Calculated properties

PET-OMat-S (machine-learned potential) gives trigonal Lu$_3$YO$_6$ (space group #156) an atomic volume of 13 Å^3/atom.
HSE gives rhombohedral Ti$_2$W$_3$ (space group #166) (ε$_{biax}$ = +3% in the (0001) plane) a theoretical band gap of 0.0 eV.
GGA-PBEsol gives tetragonal LiMn$_2$GaO$_4$ (space group #121) (remark: not the ground state) a net magnetization of 1.2 μB per atom.
AM05 predicts that monoclinic Nb$_4$VCrC$_2$N$_4$ (space group #8) (ε$_{biax}$ = +3% in the (100) plane) has a theoretical band gap of 0.0 eV.
HSE predicts that Mg4Al (space group Immm) has a theoretical band gap of 0.0 eV.
r²SCAN predicts that rhombohedral Pb$_5$S$_3$Se$_2$ (space group #166) ([0001] axis strained uniaxially by -3%) has an E$_{strain}$ of 3.939 meV per atom and a uniaxial tensile stress (negative in compression) of -1.477 GPa.
MS-B86bl gives rhombohedral InGa$_2$AlO$_6$ (space group #148) (remark: doubtful: the cell isn't fully relaxed) an atomic volume of 11 Å^3/atom.
DFT-LDA predicts that Sc2HfIn3 (space group P4/mmm) has an atomic volume of 20 Å^3/atom.
GGA-PBEsol predicts that rhombohedral NiAgCu$_3$ (space group #160) has a wavenumber of the lowest-lying optical phonon at the Brillouin zone centre (negative if imaginary) of 61.26 cm⁻¹.
PET-OMat-S (machine-learned potential) gives cubic NaYOsH$_6$ (space group #216) (at a pressure of 8 GPa) a wavenumber of the lowest-lying optical phonon at the Brillouin zone centre (negative if imaginary) of 168.6 cm⁻¹.
SCAN gives Hf2Ru6C (space group Fm-3m) an electronic density of states near the Fermi level (within about 0.2 eV) of 0.848 states/eV per atom.
HSE gives orthorhombic HfTi$_2$Fe$_3$Al$_6$ (space group #44) a theoretical band gap of 0.9 eV.